With optB88-vdW on rev-vdW-DF2 geometries, we obtain for an ordered monolayer of the thiol C7H8S (R-SH → RS* + ½ H2, R = benzyl) on clean Rh(111) (molecular coverage 4.02 nm⁻², 2 per periodic cell) (remark: this kind of calculation missed its lab check; such changes were mostly too negative; noisy by about 0.05 eV) a ΔWF upon coating of -1.52 eV.